crystal	case	functional	remark	specific resistance added to the clean boundary's [fΩ m²]	specific resistance [fΩ m²]	mean electron reflection probability (incident from the (3 -4 0) grain) [%]	mean electron reflection probability (incident from the (2 -11 10) grain) [%]	Landauer conductance per area [×10¹⁵ S/m²]
N at the asymmetric 52.2° grain boundary (3 -4 0)/(2 -11 10) (Σ75) in bcc Mo	lowest arrangement found, 1.34 solute atoms per nm²	LAK + Landauer transport	the same calculation in r2SCAN missed its lab check on pure metals' clean boundaries	0.064	1.06	55.1	54.4	0.5146